- bare W(110), reaction HfCl4 → HfCl3* + Cl* at a full inhibitor layer of 1-hexene (bound by BuCHCH2 → C6H11* + ½ H2; 3.4 per nm²), less one molecule per cell,, 1.48 nm² cell, gas at 10 Pa: transition-state theory on optB88-vdW//r2SCAN+rVV10 (remark: not checked against measurements; from a constrained structure, not a true saddle; the inhibitors move aside, over an unknown barrier; the product can fall back, so it assumes a further step that takes 1 s; the top may be a constrained point on the way into the layer; with estimated vibrations) log10 of the net rate per site in s⁻¹, ignoring competing reactions (150 °C) 2.1, log10 of the net rate per site in s⁻¹, ignoring competing reactions (250 °C) -1.0, log10 of the net rate per site in s⁻¹, ignoring competing reactions (350 °C) -3.0
- rutile SnO2 [P42/mnm], P on O's site, charge +5, P relaxed off the site, like an interstitial beside a vacancy: DFT (r2SCAN) (remark: its structure depends on the supercell's size) distance from P to O (the 2 nearest O among the neighbors of P and of its starting site) 1.61 Å, stretching force constant between P and O (the 2 nearest O among the neighbors of P and of its starting site) 20.4 eV/Å², distance from P to O (the 3rd nearest O among the neighbors of P and of its starting site) 1.68 Å, stretching force constant between P and O (the 3rd nearest O among the neighbors of P and of its starting site) 12.1 eV/Å², distance from P to Sn (the 2 nearest Sn among the neighbors of P and of its starting site) 3.23 Å, stretching force constant between P and Sn (the 2 nearest Sn among the neighbors of P and of its starting site) 2.1 eV/Å²
- tetragonal AuPb2 [I4/mcm], r2SCAN structure: DFT (PBEsol) product ρλ of resistivity and mean free path (constant mean free path, along a) 14.4 ×10⁻¹⁶ Ω m², product ρλ of resistivity and mean free path (constant mean free path, along c) 17.1 ×10⁻¹⁶ Ω m², product ρλ of resistivity and mean free path (constant mean free path, from the conductivity's mean over directions) 15.2 ×10⁻¹⁶ Ω m²
- formation of [NbOF2(OH)(H2O)2] and H2O from [NbOF(OH)2(H2O)2] and HF in aqueous solution: DLPNO-CCSD(T)/CBS//B3LYP-D4 plus ωB97M-V/SMD solvation with no outer waters (remark: not checked against measurements, and ωB97M-V/SMD's mean absolute error on binding constants is 8.1 log units) log10 of the equilibrium constant at 25 °C 8.0
- reaction NH3* + Cl* → NH2* + HCl* on Si-terminated NbSi2(10-12): r2SCAN+rVV10//rev-vdW-DF2 (remark: not checked against measurements) reaction energy (each species adsorbed separately) 0.91 eV
- asymmetric 35.4° grain boundary (1 -4 1)/(-11 -4 5) (Σ27) in CsCl-type RuAl: r2SCAN + Landauer transport (remark: this method missed its lab check on pure metals' clean boundaries; a form of nearly equal energy has another resistance) specific resistance 1.66 fΩ m², mean electron reflection probability (incident from the (1 -4 1) grain) 68.2 %, mean electron reflection probability (incident from the (-11 -4 5) grain) 69.4 %, Landauer conductance per area 0.4156 ×10¹⁵ S/m²
- Al2O3 in non-crystalline form, one He atom, at one cell's bottleneck, in a ring of 5 Al and 5 O atoms, centred 1.58 Å from the nearest atom of the undisturbed glass, closest contact He to Al 1.74 Å: r2SCAN+rVV10 (remark: not checked against measurements; a learned potential made the glass; bonds of the glass change) barrier to permeation (highest point of the easiest path through the glass, relative to the free gas) 1.94 eV, barrier to diffusion (highest point of the easiest path through the glass, relative to the lowest site) 1.83 eV, zero-point correction to the barrier to permeation 0.09 eV
- diamond cubic Si, Si interstitial next to substitutional B (Si_i–B_Si), charge 0, spin 1/2, about Cs symmetry, nucleus: Si with 4 Si at 2.33 to 2.36 Å, 3.25 Å from the atom with the most spin: PBEsol on HSE06 geometries (remark: this charge is never the stable one) net spin on the atom (in its Voronoi cell) 0.113 electrons
- polar orthorhombic Hf0.5Zr0.5O2 (space group 29) with a cation-site Ce fraction of 3.12%, stress-free, one quasi-random Zr16Hf15CeO64 cell: DFT (LDA) (remark: not checked against measurements) mean optical permittivity 5.42
- lone ruthenium adatom on a pseudomorphic Zn monolayer film on Cu(100): transition-state theory on RPBE (remark: not checked against measurements; the adatom is metastable, as it's lower once it enters or rearranges the surface; the adatom is partly embedded, or the surface buckles under it; functionals disagree on its spin; the added element's arrangement is assumed; the prefactor is assumed, and may be tenfold off) rate per path of exchange with a surface atom (25 °C) 160000 s⁻¹, rate per path of exchange with a surface atom (100 °C) 6.7e+06 s⁻¹, rate per path of exchange with a surface atom (250 °C) 5.2e+08 s⁻¹, rate per path of exchange with a surface atom (400 °C) 6.1e+09 s⁻¹
- gas-phase dissociation TiCpF2 → TiCpF + F: ωB97M-V//ωB97X-D3(BJ) (remark: not checked against measurements) bond dissociation energy at 0 K 6.11 eV
- Nb5Ga3 [I4/mcm], r2SCAN structure: hybrid DFT (HSE06) mean Fermi velocity 4.36 ×10⁵ m/s
- gas-phase dissociative ionization e⁻ + ZnEtI → ZnI + C2H5⁺ + 2 e⁻: PBE0-D3(BJ)//ωB97X-D3(BJ) (remark: not checked against measurements) thermochemical threshold energy at 0 K 10.84 eV
- Mg/Sn co-substituted wurtzite GaN with cation-site fractions of 4.17% Mg and 4.17% Sn, stress-free, one quasi-random Ga44Mg2Sn2N48 cell: r2SCAN+rVV10 mean Born effective charge of N (perpendicular to c) -2.63 e, mean Born effective charge of N (along c) -2.77 e
- rhombohedral ZnInGaO4 [R3m], Sc on the Ga site (ScGa): hybrid DFT (HSE06) distance from the Sc atom to its nearest neighbour, O (charge 0) 1.99 Å, displacement of the Sc atom from the lattice site (charge 0) 0.02 Å
- cubic NiAl [Pm-3m], one F atom captured by the Ni monovacancy, F next to 2 Al: r2SCAN+rVV10 on rescaled r2SCAN geometries (remark: not checked against measurements) binding energy of interstitial F to the vacancy (positive if they attract, without zero-point energy) 2.06 eV, binding energy of interstitial F to the vacancy (positive if they attract, with zero-point energy from r2SCAN) 2.08 eV
- CH3C(CH2)(CH3)N on Mo/N-terminated β-Mo2N(001): r2SCAN+rVV10//rev-vdW-DF2 (remark: the same calculation in rev-vdW-DF2 missed its lab check) formation energy (against CH4(g), NH3(g) and H2(g)) 2.16 eV
- zinc blende AlAs [F-43m], Ta on the Al site (TaAl), neutral, 2 unpaired electrons, 1e20 defects/cm³: r2SCAN + T-matrix and Boltzmann transport (remark: this method missed its lab check; leaves out scattering by the defect's spin or reorientation) lattice thermal conductivity at 300 K (free paths limited by boundaries to 20 nm) 6.98 W/(m K), lattice thermal conductivity at 300 K (free paths limited by boundaries to 100 nm) 13.8 W/(m K), lattice thermal conductivity at 300 K (free paths limited by boundaries to 1000 nm) 21.6 W/(m K)
- reaction Ti(N(CH3)2)3(Cp)* → Ti(cyclo[CCHCHCHCH])(N(CH3)2)3* + H* on Si-terminated TiSi(210) (axes b < c < a): harmonic transition-state theory on RPBE//rev-vdW-DF2 (remark: the barrier may be too low, as DFT didn't follow the whole path) log10 of the backward rate constant in s⁻¹ (300 °C, per site at unit coverages) 2.1, log10 of the reaction probability per collision from the gas (300 °C) -21.7
- AlN(10-10) clean surface, reaction SiMe3(NMe2) → SiMe3* + NMe2* (dissociative adsorption), 0.93 nm² cell: RPBE//r2SCAN+rVV10 (remark: r2SCAN+rVV10 missed its lab check on barriers) activation barrier (from the adsorbed state) 0.49 eV, transition-state energy (relative to the separated reactants) 0.16 eV, reverse barrier 0.82 eV
- body-centered cubic Ta, migration of the Al_Ta–V_Ta pair, path: the lowest for long-range travel: DFT (PBEsol) (remark: a rival form or path lies close; this method missed its lab check) lowest principal value of the saddle's elastic dipole less the ground state's orientation average (positive if it expands the crystal) -3.4 eV, middle principal value of the saddle's elastic dipole less the ground state's orientation average (positive if it expands the crystal) 2.4 eV, highest principal value of the saddle's elastic dipole less the ground state's orientation average (positive if it expands the crystal) 2.6 eV
- one Ru atom on free-standing monolayer 1H-WSe2 with O in place of one Se of the upper face: rev-vdW-DF2 on r2SCAN+rVV10 geometries (remark: not checked against measurements; assumes that the spin changes freely; a lower state that displaces an atom of the sheet isn't counted) barrier to pass through the sheet from its deepest site 1.85 eV
- the gas-phase ion-pair formation e⁻ + Co(CO)2(NO)(N2) → Co(CO)2(NO)⁻ + N2⁺ + e⁻: PBE0-D3(BJ)//ωB97X-D3(BJ) (remark: not checked against measurements) thermochemical threshold energy at 0 K 14.54 eV
- orthorhombic NbPtGe [Pnma], r2SCAN structure, axes b < a < c: PBEsol + Boltzmann transport with a constant relaxation time (remark: the same calculation in r2SCAN missed its lab check on Hall coefficients for a constant mean free path) ordinary weak-field Hall coefficient at 295 K (negative if electron-like) (field along a) -4.55 ×10⁻¹⁰ m³/C, ordinary weak-field Hall coefficient at 295 K (negative if electron-like) (field along b) -7.56 ×10⁻¹⁰ m³/C, ordinary weak-field Hall coefficient at 295 K (negative if electron-like) (field along c) -1.91 ×10⁻¹⁰ m³/C, ordinary weak-field Hall coefficient at 295 K (negative if electron-like) (averaged over directions) -4.67 ×10⁻¹⁰ m³/C
- amorphous In-Zn-O with In:Zn = 5:1, O atom (bonded to 3 In at 2.07 to 2.14 Å), defect-free, quenched sample 2: LAK on r2SCAN geometries (remark: such values missed their lab check; a learned potential made the glass) quadrupole coupling C_Q of ¹⁷O 3.80 MHz
- gas-phase reaction Si(OMe)3(O2CH) → Si(OMe)3 + O2CH: a collision-limit estimate on ωB97M(2)//PBE0-D3(BJ) (remark: not checked against measurements) log10 of an upper bound on the high-pressure rate constant in s⁻¹ (200 °C) -39.8, log10 of an upper bound on the high-pressure rate constant in s⁻¹ (300 °C) -29.5, log10 of an upper bound on the high-pressure rate constant in s⁻¹ (400 °C) -22.3
- Ni in place of one Al atom 1.1 Å below the Al-terminated Al3Ti(110) surface: RPBE on rescaled rev-vdW-DF2 geometries (remark: the same calculation in rev-vdW-DF2 missed its lab check on pure metals) substitution energy (Ni taken from ferromagnetic solid Ni, Al returned to solid Al) 0.56 eV, segregation energy (from the like site 4.0 Å deep, negative if this site is favored) -0.29 eV
- interstitial Cl in non-crystalline In-Zn oxide of metal ratio In:Zn = 1:1, charge -1, as a chloride ion, with Cl bonded to In at 2.41 Å, Zn at 2.61 Å, Zn at 2.80 Å: DFT (r2SCAN) (remark: a learned potential made the glass) highest harmonic wavenumber of the defect's atoms, with the host held 320 cm-1, Bader charge of that Cl -0.68 e
- the reaction Ru(acac)3(g) + SiH3N(CH3)2(g) → RuSi(s) + 6/5 CH2CCCCH2(g) + CH3NCH2(g) + 3 CH3CHO(g) + 3 CO(g) + 41/10 H2(g), acac: acetylacetonate: RPBE//rev-vdW-DF2 (remark: this method missed its lab check, putting depositions too far uphill) electronic reaction energy 7.57 eV, reaction free energy with each gas at 1 bar (200 °C) -1.28 eV, reaction free energy with each gas at 1 bar (300 °C) -2.85 eV, reaction free energy with each gas at 1 bar (400 °C) -4.42 eV
- ligand-exchange pathway from TaI5 + BH3 to TaHI4 + BH2I in the gas phase: PW6B95-D3(BJ)//ωB97X-D3(BJ) (remark: not checked against measurements) reaction enthalpy at 298 K 30.1 kJ/mol
- gas-phase reaction Sn(NEtMe)4 + H2S → Sn(NEtMe)3(SH) + HNEtMe: transition-state theory on PBE0-D3(BJ) (remark: not checked against measurements; the reactants first form a complex; the barrier from the reactants' complex may be much higher) log10 of the rate per molecule in s⁻¹ under 100 Pa of the co-reactant (200 °C) 3.8, log10 of the rate per molecule in s⁻¹ under 100 Pa of the co-reactant (300 °C) 3.4, log10 of the rate per molecule in s⁻¹ under 100 Pa of the co-reactant (400 °C) 3.2
- BHBr* → BBr* + H* on Mo(321): RPBE//rev-vdW-DF2 (remark: not checked against measurements) reaction energy (each species adsorbed separately) -0.82 eV